Calculated properties

compound & space group & case & method & result \\
\hline
tetragonal Hf2CuNi3Al2 & P-4m2, no. 115 & - & PBEsol & density of states N(E) averaged over approximately E_F ± 0.2 eV 0.616 states/eV per atom; Voigt–Reuss–Hill shear modulus 43.42 GPa; E_VRH 119.9 GPa; elastic modulus C11 236.3 GPa; elastic modulus C12 126.9 GPa; elastic modulus C13 138.8 GPa \\
tetragonal BaMgCuAs2 & I-4m2, no. 119 & - & r²SCAN & density of states N(E) averaged over approximately E_F ± 0.2 eV 0.488 states/eV per atom; unscreened plasma energy averaged over polarisation directions 3.283 eV; free-carrier plasma energy in the ab plane 3.289 eV; Drude plasma frequency for light polarized along c 3.270 eV; ⟨ρλ⟩ (orientational average) 21.28 10⁻¹⁶ Ω m²; product of resistivity and electron mean free path in the ab plane 20.52 10⁻¹⁶ Ω m² \\
L12 Pt3In & Pm-3m & +2.25% uniaxial strain along [111], other dimensions held & PBEsol & density of states N(E) averaged over approximately E_F ± 0.2 eV 0.774 states/eV per atom; avg. Fermi velocity v_F 3.863 10⁵ m/s; strain energy 8.426 meV per atom; uniaxial stress σ (positive in tension) 7.221 GPa \\
Heusler ScAg2In & - & - & LDA+SOC & density of states N(E) averaged over approximately E_F ± 0.2 eV 0.406 states/eV per atom; avg. Fermi velocity v_F 6.049 10⁵ m/s \\